DFT results

Q: What does r2SCAN+rVV10 give for LaY4Se6 (Cmcm)?
A: The maximum ρλ over the transport axes is 134 ×10⁻¹⁶ Ω m².

Task: estimate the r2SCAN shifted to the HSE06 gap result for TiOF2 (C2221).
Answer: threshold energy for direct absorption of 1 per micrometer 5.05 eV, calculated onset–gap separation (E_onset − E_gap) 0.00 eV, threshold energy for direct absorption of 10 per micrometer 5.06 eV, absorption coefficient at 589 nm from direct transitions 0.00 per μm and η_max of an ideal 0.5 μm thick solar cell (direct transitions only) 0.0 %

Q: What does DFT-r2SCAN give for Eu2SnO4 (Pbam)?
A: The logarithmic volume derivative of the magnetic moment is -0.02 and the modulus of hydrostatic compression is 120 GPa.

Q: What does DFT-r2SCAN give for Zr2AlC (R-3m)?
A: The unscreened Drude plasma frequency ħω_p is 3.98 eV, the lowest of the three principal unscreened plasma energies is 2.30 eV, the energy of the lowest-lying plasmon is 16.79 eV, the opaque-surface solar absorptance α_sol is 48 %, the VLT (10 nm film) is 26 % and the width of the hyperbolic region is 0.00 eV.

Q: What does r2SCAN+rVV10 give for K₂SrThS₄ (P2/m, No. 10)?
A: The Th–S nearest-neighbor distance is 2.76 Å, the Sr–S nearest-neighbor distance is 2.97 Å and the K–S nearest-neighbor distance is 3.14 Å.

Task: estimate the DFT-r2SCAN result for Ba₂HoCu₄O₈ (Cmmm, No. 65).
Answer: ⟨V_Bader⟩(Ba) 22.1 Å3, ⟨V_Bader⟩(Ho) 12.4 Å3, ⟨V_Bader⟩(Cu) 11.1 Å3 and ⟨V_Bader⟩(O) 12.4 Å3

Q: What does DFT-r2SCAN give for Sc₆GeAs₂S₃ (C2/m, No. 12)?
A: The bulk modulus B is 93 GPa.

Q: What does r2SCAN+rVV10 give for Tl₃CeI₇ (Cm, No. 8)?
A: The Tl 6s electron count per atom (filled states) is 2.0, the occupied Tl 6s band center relative to the valence band maximum is -4.18 eV, the Tl 6p electron count per atom (filled states) is 1.0, the Ce 5d electron count per atom (filled states) is 2.0, the Ce 4f electron count per atom (filled states) is 1.1 and the occupied Ce 4f band center relative to the valence band maximum is -1.02 eV.

Q: What does DFT-r2SCAN give for NiPd₇Cu₄ (P-1, No. 2)?
A: The Ni 3d electron count per atom (filled states) is 8.6, the EF-referenced center of mass of the occupied Ni 3d partial DOS is -2.36 eV, the Pd 4d electron count per atom (filled states) is 9.4, the EF-referenced center of mass of the occupied Pd 4d partial DOS is -2.67 eV, the Cu 3d electron count per atom (filled states) is 9.8 and the EF-referenced center of mass of the occupied Cu 3d partial DOS is -2.17 eV.

Task: estimate the r2SCAN+U shifted to the HSE06 gap result for Co₂FeV₃(PO₄)₆ (P1, No. 1).
Answer: refractive index extrapolated to infinite wavelength 1.96, ε_inf 3.83, optical constant n at 589 nm 1.67, long-wavelength refractive-index anisotropy 0.132, birefringence value (Δn) at λ = 589 nm 0.293 and threshold energy for direct absorption of 1 per micrometer 1.58 eV

Task: estimate the r2SCAN with spin–orbit coupling result for thallium tetrafluoroaluminate (TlAlF₄) (I4/mcm, No. 140).
Answer: spin-splitting energy ΔE (VB) 0.00 meV, valence-band spin-splitting strength αv 0.00 eV Å, conduction-band spin splitting 0.00 meV and linear spin-splitting coefficient of the conduction band 0.00 eV Å

Q: What does DFT-r2SCAN give for Ni₅Ga₂Sn (I4/mmm, No. 139)?
A: The unscreened Drude plasma frequency ħω_p is 4.47 eV, the lowest of the three principal unscreened plasma energies is 4.24 eV, the energy of the lowest-lying plasmon is 16.88 eV, the plasmonic figure of merit −ε′/ε″ at 633 nm is 0.50, the opaque-surface solar absorptance α_sol is 38 % and the VLT (10 nm film) is 34 %.

Q: What does DFT-r2SCAN give for TlAgSO₄ (P6₃, No. 173)?
A: The basal-plane hole effective mass is 2.6 m₀.

Q: What does DFT-HSE06 give for Zn₃Al₂S₆ (R3, No. 146)?
A: The calculated direct band gap is 3.77 eV and the calculated band gap with SOC is 3.77 eV.

Q: What does DFT-r2SCAN give for Y₂Ni₃AgSn₄ (P-4m2, No. 115)?
A: The perceptual lightness L* is 73, the CIE 1976 a* coordinate is -2, the CIELAB b* is 1 and the CIELAB chroma is 2.

Q: What does DFT-r2SCAN give for YCuSnSe₂S (Cmcm, No. 63)?
A: The mh* along b is 0.73 m₀, the hole effective mass along the a axis is 1.2 m₀ and the mh* (∥ c) is 2.4 m₀.

Q: What does DFT-r2SCAN give for PtAlTaO₆ (P4₂nm, No. 102)?
A: The band gap pressure coefficient is 12.7 meV/GPa, the calculated volumetric deformation potential of the energy gap is -3.13 eV, the calculated V(∂Eg^dir/∂V) is -2.84 eV and the modulus of hydrostatic compression is 247 GPa.

Task: estimate the r2SCAN+rVV10 result for Sn₂WO₅ (P2₁/c, No. 14).
Answer: average QTAIM charge of Sn 1.48 e, average QTAIM charge of W 3.06 e and average QTAIM charge of O -1.20 e

Task: estimate the r2SCAN+rVV10 result for Nd₄BI₃Cl₂ (C2/m, No. 12).
Answer: atomic volume 33 Å³ per atom

Task: estimate the DFT-HSE06 result for Cs3Dy2TmSe6 (C2/m) (remark: 4f levels left out).
Answer: calculated band-gap energy 2.6 eV

Task: estimate the r2SCAN+rVV10 result for CaBiCuSe₃ (P2₁/m, No. 11).
Answer: occupied Se 4p band center relative to the valence band maximum -3.15 eV

Task: estimate the r2SCAN with spin–orbit coupling result for KB₃N₂H₁₂ (Cmcm, No. 63).
Answer: spin-splitting energy ΔE (VB) 0.00 meV, valence-band spin-splitting strength αv 0.00 eV Å, conduction-band spin splitting 0.00 meV and linear spin-splitting coefficient of the conduction band 0.00 eV Å

Task: estimate the DFT-r2SCAN result for CaIrAl (Pnma, No. 62).
Answer: single-crystal elastic constant C11 153 GPa, single-crystal elastic constant C12 62.0 GPa, single-crystal elastic constant C13 77.6 GPa, single-crystal elastic constant C22 129 GPa, single-crystal elastic constant C23 101 GPa and single-crystal elastic constant C33 130 GPa

Task: estimate the r2SCAN+rVV10 result for Ni2HfSe3 (P21/m).
Answer: largest sphere-integrated spin magnetic moment 0.82 μ_B